Computed values

| crystal | space group | system | method | remark | ²⁹Si isotropic hyperfine coupling constant [MHz] | anisotropic ²⁹Si hyperfine constant b (A∥ = a + 2b) [MHz] |
|---|---|---|---|---|---|---|
| β-silicon nitride | - | defect pair of a C-on-N substitution and a C-on-N substitution, charge -1, spin 1/2, on the N site with 3 Si at a mean 1.73 Å and the N site with 3 Si at a mean 1.73 Å, about C3h symmetry, nucleus: Si with 4 N at 1.73 to 1.74 Å, 4.35 Å from the atom with the most spin, mean of 6 alike | HSE06 hybrid DFT | this charge is never the stable one; the isotropic part lacks core polarization | -1.08 | -0.17 |
| silicon | - | Mg at a substitutional site, charge 0, spin 1, about C3v symmetry, nucleus: Si with 4 Si at 2.34 to 2.36 Å, 3.69 Å from the atom with the most spin, mean of 3 alike | HSE06 hybrid DFT | the isotropic part lacks core polarization | -6.00 | -1.92 |
| 4H-silicon carbide | - | C self-interstitial, 4H polytype, charge 0, spin 1, about Cs symmetry, nucleus: Si with 4 C at 1.78 to 1.88 Å, 2.56 Å from the atom with the most spin | HSE06 hybrid DFT | the isotropic part lacks core polarization | -46.1 | -3.47 |
| quartz (silica) | P3₂21 | C-on-Si substitution, charge -1, spin 1/2, about C1 symmetry, nucleus: Si with 4 O at 1.61 to 1.63 Å, 2.65 Å from the atom with the most spin | DD-PBE0 on HSE06 geometries | this charge is never the stable one; the isotropic part lacks core polarization | -18.2 | -2.05 |